clean TiN(100), ordered monolayer of the phosphonic acid C12H24F3O3P (R-PO(OH)2 → RPO3H* + ½ H2, R = 12,12,12-trifluorododecyl), packing density 3.74 molecules/nm², 1 per supercell / optB88-vdW on rev-vdW-DF2 geometries (remark: not checked against measurements) / monolayer formation energy per molecule from the uncoated substrate and the vapor (negative values favorable) -4.58 eV
a-InGaO (In:Ga = 2:1), O atom (bonded to 2 In and 1 Ga; 3.05 Å from the defect) at an O vacancy holding two H (charge +2; as one H on metal and a hydroxyl; the missing O was bonded to 4 In; nearest metals In at 2.1 Å, In at 2.2 Å, In at 2.5 Å, In at 2.6 Å and Ga at 3.6 Å) / r2SCAN meta-GGA (remark: such values missed their lab check; a learned potential made the glass) / ¹⁷O QCC (C_Q) -4.28 MHz / η_Q 0.86
a-GaZnO (Ga:Zn = 1:2), Zn atom (bonded to 4 O; 2.58 Å from the defect) at interstitial H (charge -1; as a hydroxyl; nearest metals Zn at 2.2 Å, Zn at 2.4 Å, Zn at 2.4 Å, Zn at 2.5 Å and Zn at 2.6 Å) / r2SCAN meta-GGA (remark: not checked against measurements; a learned potential made the glass; metals trap two of the electrons, and in HSE06 such forms are almost never as stable as charge +1; includes a lasting rearrangement of the glass; without the cell's charged background, about 0.2 eV higher per unit of positive charge; with the core hole its sign may differ) / initial-state zinc 1s core-electron binding energy minus its mean value in the film without defects -0.25 eV / defect-induced initial-state shift in the Zn 1s binding energy of the same atom -0.08 eV
splitting of an adsorbed H2 molecule into 2 H adatoms on N-precovered Ir(111), N coverage 5.8 nm⁻², periodic surface cell of 1.03 square nanometres / rev-vdW-DF2 (remark: this method missed its lab check on clean surfaces' barriers; a stray imaginary mode, so a lower structure may lie near; the saddle is mainly another motion than the bond's breaking) / E_a from the adsorbed reactant 0.02 eV